Si dangling bond back-bonded to three C atoms near the Al$_2$O$_3$/4H-SiC(0001) interface, 0.8 Å into the 4H-SiC from interface 1, the Si face, (0001), of 4H-SiC against Al2O3, total charge 0, reaction: Si• + HCl → Si-Cl + H; r2SCAN meta-GGA (remark: one path at one site in one model; a doubtful saddle; no saddle lies above both ends; not checked against measurements); apparent activation energy relative to the separated neutral dangling bond and gas-phase HCl: 0.96 eV